Simulation summary

Within hybrid DFT (HSE06), the complex formed by substitutional C on the O site and substitutional Si on the Zr site in m-zirconium oxide (charge +3, spin 1/2, on the O site with 3 Zr at a mean 2.09 Å, about C1 symmetry, nucleus: Zr with 6 O at 2.02 to 2.26 Å and 1 C at 2.73 Å, 2.73 Å from the atom with the most spin) is found to have a quadrupole coupling eQVzz/h of ⁹¹Zr of 53.7 MHz, a field-gradient asymmetry η of 0.40, a net spin on the atom (in its Voronoi cell) of 0.081 electrons, a net s spin on the atom (in its PAW sphere) of 0.003 electrons, a net p spin on the atom (in its PAW sphere) of 0.002 electrons and a net d spin on the atom (in its PAW sphere) of 0.045 electrons.